Computed values

With r²SCAN, we obtain for the (010) facet of Tm<sub>2</sub>CdIn<sub>5</sub> (Pbam) a workfunction of 3.9 eV.
With Meep, on r2SCAN, we obtain for TiCrIr2B2 (P-62m) a polarization extinction ratio (PER) of the wire grid at 365 nm of 39.9 dB and a wire-grid polarizer transmittance at 365 nm of 64 %.
Calculations on Zn3CrO6 (P-1) with r2SCAN+rVV10 yield an elastic shear modulus of 40 GPa and an elastic modulus (E) of 106 GPa.
With r²SCAN, we obtain for the (001) facet of ErThCo (P2<sub>1</sub>/m) (ISPIN = 1) a workfunction of 3.0 eV.